Computed values

crystal; space group; case; theory; remark; surface energy [J/m²]
Sc3Ni2; R-3; (10-11) surface, no spin; DFT (r2SCAN); -; 1.33
MgSnBi2(103); I-42d; -; r2SCAN+rVV10; -; 0.53
Zr3Ga3Al(010); Cmcm; -; DFT (r2SCAN); -; 1.15
Zr5CuBi3; P63/mcm; (0001) surface; DFT-PBEsol; -; 1.43
Y5Si2As2(001); Cmce; -; DFT (r2SCAN); -; 1.15
Y2TiN(001); Immm; -; DFT (r2SCAN); -; 0.87
KCuZnTe2(001); I-4m2; -; DFT (r2SCAN); -; 0.23
RhPt3Si8(211); Pm-3m; -; DFT (r2SCAN); -; 1.26
Ca2PO3N; Pnma; (011) surface; r2SCAN+rVV10; -; 1.19
LiBS2(110); I-42d; -; DFT (r2SCAN); -; 0.31
Ba2Ga3Ge(012); Pmm2; -; r2SCAN+rVV10; -; 0.79
Pd2Sb(213); I4/mmm; -; DFT (r2SCAN); perhaps lowered by a distortion; 0.90
Pd5PtSi; P4/mmm; (112) surface; DFT (r2SCAN); -; 1.54
V2Ru3Si(010); Cmmm; -; DFT (r2SCAN); -; 2.18
Mn3TeO6(0001); R-3; -; r2SCAN+U; may be polar; 0.99
C6Te2F12(001); P21/c; -; r2SCAN+rVV10; -; 0.11